DFT results

Task: estimate the SCAN+rVV10 result for TiSnTaS6 [P3m1] (on the lattice of TiSnTaSe6).
Answer: average DOS within approximately ±0.2 eV of the Fermi level 0.408 states/eV per atom

Task: estimate the PET-MAD-S 1.6 (machine-learned potential) result for the gold tin antimonide AuSnSb [F-43m, No. 216].
Answer: cell volume per atom 26.0 Å^3/atom

Task: estimate the PBEsol+DMFT result for the tantalum molybdenum nitride TaMoN [P4/nmm, No. 129].
Answer: largest long-lived d-shell local moment in the paramagnetic state 0.000 Bohr magnetons, largest instantaneous d-electron local moment 1.710 Bohr magnetons and ratio of the quasiparticle effective mass to the band mass 1.052

Task: estimate the r²SCAN result for the lead cadmium mercury selenide PbCd2HgSe4 [Aem2, No. 39].
Answer: cell volume per atom 31.6 Å^3/atom

Task: estimate the PET-OMat-S (machine-learned potential) result for the zirconium platinum antimonide ZrPtSb [Pnma, No. 62].
Answer: cell volume per atom 20.0 Å^3/atom

Q: What does HSE give for the tungsten aluminum oxide WAlO4 [Cmmm, No. 65] (uniaxially strained by +1.5% along [010])?
A: The average DOS within approximately ±0.2 eV of the Fermi level is 0.056 states/eV per atom, the energy relative to the unstrained structure is 2.553 meV per atom and the applied uniaxial stress (σ > 0 for tension) is 5.436 GPa.

Q: What does WC give for Sc5HfN5 [C2/m] (at 9 GPa)?
A: The average DOS within approximately ±0.4 eV of the Fermi level is 0.274 states/eV per atom.

Q: What does r²SCAN give for V3Zn2 [I4/mmm] (+0.5% uniaxial strain along [110])?
A: The average DOS within approximately ±0.2 eV of the Fermi level is 0.639 states/eV per atom, the energy relative to the unstrained structure is -0.004 meV per atom and the applied uniaxial stress (σ > 0 for tension) is -0.169 GPa.

Task: estimate the HSE result for the barium tantalum oxide Ba2TaO4 [I4/mmm, No. 139] (uniaxially strained by -0.8% along [001]).
Answer: average DOS within approximately ±0.2 eV of the Fermi level 0.252 states/eV per atom, energy relative to the unstrained structure 0.649 meV per atom and applied uniaxial stress (σ > 0 for tension) -1.370 GPa

Task: estimate the LDA result for the cobalt aluminum silicide Co4Al3Si [P4/mmm, No. 123] (at 10 GPa).
Answer: average DOS within approximately ±0.2 eV of the Fermi level 0.699 states/eV per atom, largest local magnetic moment (spin contribution) 0.000 Bohr magnetons and spin polarization near E_F 8.48 %

Q: What does GGA-PBEsol give for the yttrium copper oxide Y4CuO7 [C2/m, No. 12] (remark: without LO-TO splitting)?
A: The highest optical phonon frequency at Γ is 603 1/cm.

Q: What does SCAN+rVV10 give for SrCdYTaO6 [F-43m, No. 216]?
A: The cell volume per atom is 13.8 Å^3/atom.